Simulation summary

amorphous HfO2 with 6.7 OH per nm², HfCl4 adsorbed on a full inhibitor layer of phenylphosphonic acid (bound by PhPO3H2 + OH* → PC6H5O3* + H* + H2O; 3.3 per nm²), 1.19 nm² cell | transition-state theory on HSE06-D3(BJ)//r2SCAN+rVV10 (remark: not checked against measurements; it binds more strongly between the inhibitors; one patch of a glass that a learned potential made; rates may be too high at low temperature; with estimated vibrations) | molecular desorption activation energy from the local Arrhenius slope at 250 °C 1.22 eV | lg(k_des/s⁻¹), molecular desorption, T = 150 °C 4.2 | lg(k_des/s⁻¹), molecular desorption, T = 250 °C 7.0 | lg(k_des/s⁻¹), molecular desorption, T = 350 °C 8.9
Cu(111) (clean surface), reaction [C3H3N2]* + Ru(tmm)(CO)3 → [C3H3N2]Ru(tmm)(CO)2* + CO (Ru(tmm)(CO)3 = tricarbonyl(trimethylenemethane)ruthenium) at a full inhibitor layer of imidazole (bound by imidazole → C3H3N2* + ½ H2; 6.1 per nm²), less one molecule per cell,, surface cell area 1.48 nm² | r2SCAN+rVV10 (remark: not checked against measurements; a higher saddle may lie on the way; a spectator ligand has slipped on or left its metal; an unconfirmed saddle) | saddle-point energy relative to the isolated reactants 1.80 eV | activation barrier from the adsorbed state 2.40 eV
Ru(0001) (clean surface), reaction HfCp(NMe2)3 → C11H22HfN3* + H* (by C-H scission; HfCp(NMe2)3 = (cyclopentadienyl)tris(dimethylamido)hafnium) at a full inhibitor layer of octylphosphonic acid (bound by OctPO3H2 → PC8H18O3* + ½ H2; 5.7 per nm²), A = 1.57 nm², P = 10 Pa | transition-state theory on rev-vdW-DF2//r2SCAN+rVV10 (remark: not checked against measurements; a structure isn't fully relaxed; a surface atom is drawn up, over an unknown barrier; from a constrained structure, not a true saddle; the final products' energy is unknown; with estimated vibrations) | lg(r_net / s⁻¹) per site, competing pathways excluded, T = 150 °C -108.2 | lg(r_net / s⁻¹) per site, competing pathways excluded, T = 250 °C -88.9 | lg(r_net / s⁻¹) per site, competing pathways excluded, T = 350 °C -75.7
TiN(111), with a full layer of O in the places of the next N, and H on one O in three, reaction Mo(PhEt)2 → MoC8H10(H)* + C8H10* (addition of the surface's O-H to its PhEt ligand and its Mo, with what it took from the surface in brackets, in which further bonds part too; Mo(PhEt)2 = bis(ethylbenzene)molybdenum), 1.62 nm² cell | optB88-vdW//r2SCAN+rVV10 (remark: r2SCAN+rVV10 missed its lab check on barriers) | activation barrier from the adsorbed state 2.01 eV | saddle-point energy relative to the isolated reactants 0.50 eV
amorphous SiO2 with 4.1 OH per nm², reaction [C8H17O3P]H* + MoCl5 → [C8H17O3P]MoCl4* + HCl at a full inhibitor layer of octylphosphonic acid (bound by OctPO3H2 + OH* → PC8H18O3* + H2O; 4.1 per nm²), 1.45 nm² cell, gas at 10 Pa | transition-state theory on rev-vdW-DF2//r2SCAN+rVV10 (remark: not checked against measurements; a higher saddle may lie on the way; no saddle was found; one patch of a glass that a learned potential made; the products lie above the transition state; the slab has a lower form; with estimated vibrations) | log10 of the reaction probability per impingement at T = 400 °C -13.2
bare W(110), reaction C2H5S* + H2O → C2H6S + OH* at a full inhibitor layer of diethyl sulfide (bound by Et2S → C2H5S* + C2H5*; 2.7 per nm²), 1.48 nm² cell, gas at 10 Pa | transition-state theory on rev-vdW-DF2//r2SCAN+rVV10 (remark: r2SCAN+rVV10 missed its lab check on layers' densities and losses; the reference surface relaxed to a lower form) | Arrhenius activation energy of the reaction from the adsorbed state at 250 °C 0.53 eV | log k (base 10, k in s⁻¹) for the surface reaction from the adsorbed state at 250 °C 5.5 | log10 of the reverse rate constant in s⁻¹ at 250 °C 11.3 | Arrhenius activation energy for desorption of the gaseous product at 250 °C 1.43 eV | lg(k_des/s⁻¹) for gaseous product desorption, T = 250 °C 4.6 | log10 of the reaction probability per impingement at T = 250 °C -14.5